First-principles data

1. V_O defect in the interface region of a-La₂O₃ on a-SiO₂, 3.3 Å deep in the a-SiO₂ layer measured from interface 2, bonded to 2 Si: HSE06 hybrid DFT (remark: one site in one model; shallow levels aren't counted; a nearby site is lower; a lower state of another sort isn't counted) lowest-formation-energy charge state with the Fermi level at the valence band edge of amorphous La₂O₃ 2 e, q at E_F = E_CBM of amorphous La₂O₃ 0.00 e